GGA-PBEsol gives S1 Se1 Zr2 [Pc, monoclinic] a theoretical band gap E_g of 0.00 eV. GAM predicts that WMo2O6 [P42/mnm] has a theoretical band gap E_g of 0.00 eV. LDA gives Ca1 O4 Sc2 [Cmcm, orthorhombic] a theoretical band gap E_g of 2.67 eV. HSE gives a film with its surfaces parallel to the (110) planes of Au2 Ga1 Zr1 (approximately 9 Å thick, with Cu on the outermost Au sites) a theoretical band gap E_g of 0.00 eV. LDA gives a 2D slab of Nb1 Pt1 S8 Sn2 [P2/m, monoclinic] (number of layers: 1) a theoretical band gap E_g of 0.00 eV. GGA-PBEsol predicts that Sb6 Y5 Zr1 [C2/m, monoclinic] has a theoretical band gap E_g of 0.00 eV. r²SCAN predicts that the (100) surface of Cd2 Hg1 S2 Te1 [I-4m2, tetragonal] (8.6 Å thin film) has a theoretical band gap E_g of 1.17 eV. r²SCAN gives FeCo5Al6 [Cmmm] a theoretical band gap E_g of 0.00 eV. HSE predicts that a film with its surfaces parallel to the (110) planes of In1 Ni1 Y2 (slab thickness of about 7 Å, surface indexed in the ordered cell) has a theoretical band gap E_g of 0.00 eV. GW (G₀W₀@r²SCAN) predicts that the (11-20) surface of La1 Se1 Te1 Tl1 [R3m, rhombohedral] (4.5 Å thin film) has a theoretical band gap E_g of 4.28 eV. HSE gives zircon-type ScAsO4 [I41/amd, tetragonal] a theoretical band gap E_g of 5.85 eV. HSE gives the (010) surface of Cu1 Mn1 Se3 Sr1 [P21/m, monoclinic] (3.9 Å thin film) (remark: doubtful) a theoretical band gap E_g of 0.21 eV.